Calculations on tetragonal SnRb2GeBr6 (P4/mmm, No. 123) (with the lattice vectors of Rb2SnGeI6) with PBEsol yield a hole effective mass mh* harmonically averaged over directions of 0.123 m₀.
With PBE, we obtain for tetragonal SnSrO3 (P4/mbm, No. 127) a hole effective mass mh* harmonically averaged over directions of 1.020 m₀.
Calculations on cubic HfSiO4 (F-43m, No. 216) ((111) biaxial strain, ε = +2%) with LDA (remark: doubtful) yield a hole effective mass mh* harmonically averaged over directions of 1.887 m₀.
Calculations on cubic BiRbCs2F6 (Fm-3m, No. 225) with PBEsol yield a hole effective mass mh* harmonically averaged over directions of 1.440 m₀.
Calculations on a nanosheet of SbNbC2 with GLLB-SC yield a hole effective mass mh* harmonically averaged over directions of 0.732 m₀.
With LDA, we obtain for tetragonal Sn2LaKO6 (P4/mmm, No. 123) (remark: doubtful) a hole effective mass mh* harmonically averaged over directions of 1.855 m₀.
With PBE, we obtain for rhombohedral CdSn4S3Te2 (R3m, No. 160) a hole effective mass mh* harmonically averaged over directions of 0.344 m₀.
With TASK, we obtain for cubic HfSrO3 (remark: doubtful) a hole effective mass mh* harmonically averaged over directions of 1.323 m₀.
With GLLB-SC, we obtain for monoclinic WSSe (Cm, No. 8) (ε_[010] = +1.5%, uniaxial) a hole effective mass mh* harmonically averaged over directions of 0.735 m₀.
With LAK, we obtain for high-temperature clinoenstatite (MgSiO3) (C2/c, No. 15) a hole effective mass mh* harmonically averaged over directions of 3.485 m₀.
With PBE+D3(BJ), we obtain for orthorhombic Cu2CsBr3 (Cmcm, No. 63) (ε_[010] = +0.5%, uniaxial) a hole effective mass mh* harmonically averaged over directions of 1.960 m₀.
Calculations on tetragonal MgSn5O6 (P4mm, No. 99) with LDA yield a hole effective mass mh* harmonically averaged over directions of 1.605 m₀.
Calculations on B3 AlP (strained +2.25% in shear between [110] and [001]) with PBE+D3 yield a hole effective mass mh* harmonically averaged over directions of 0.370 m₀.
With PBE+D3(BJ), we obtain for tetragonal BaO (P4/nmm, No. 129) (remark: doubtful) a hole effective mass mh* harmonically averaged over directions of 1.615 m₀.
Calculations on monoclinic Bi2As4SeTe8 (Cm, No. 8) (with the lattice vectors of Bi2Sb4SeTe8) with LDA (remark: doubtful: the gap is so narrow that the bands may be inverted) yield a hole effective mass mh* harmonically averaged over directions of 0.459 m₀.
Calculations on trigonal PtCs2C2 (P-3m1, No. 164) (ε_[0001] = +1.5%, uniaxial) with PBEsol (remark: doubtful) yield a hole effective mass mh* harmonically averaged over directions of 0.407 m₀.
Calculations on Ba4GaTaO8 (C2/m) (+3.6% uniaxial strain along [100], other dimensions held) with PBE (remark: doubtful) yield a hole effective mass mh* harmonically averaged over directions of 4.275 m₀ and a strain energy of 8.515 meV atom⁻¹.
Calculations on trigonal MoWS2Se2 (P3m1, No. 156) ((0001) biaxial strain, ε = -0.5%) with GLLB-SC yield a hole effective mass mh* harmonically averaged over directions of 0.802 m₀.
With PBEsol, we obtain for Ga2ScAlO6 (P1) (remark: doubtful) a hole effective mass mh* harmonically averaged over directions of 3.290 m₀.
Calculations on Tl2CO3 (P63/mcm) with PBE yield a hole effective mass mh* harmonically averaged over directions of 0.389 m₀.
Calculations on monoclinic Y2GeSiO7 (Cm, No. 8) ((010) biaxial strain, ε = +1%) with r2SCAN (remark: doubtful) yield a hole effective mass mh* harmonically averaged over directions of 2.598 m₀.
With PBE, we obtain for HfZrO4 (Pc) a hole effective mass mh* harmonically averaged over directions of 1.905 m₀.
With PBEsol, we obtain for monoclinic GaSc2YN4 (C2/m, No. 12) (ε_[001] = -1.2%, uniaxial) a hole effective mass mh* harmonically averaged over directions of 0.248 m₀, a strain energy of 1.456 meV atom⁻¹ and a uniaxial stress σ (positive in tension) of -3.342 GPa.
Calculations on rhombohedral GaS (R3m, No. 160) (ε_[0001] = +3.6%, uniaxial) with PBE+D3(BJ) yield a hole effective mass mh* harmonically averaged over directions of 0.497 m₀, a strain energy of 2.129 meV atom⁻¹ and a uniaxial stress σ (positive in tension) of 0.986 GPa.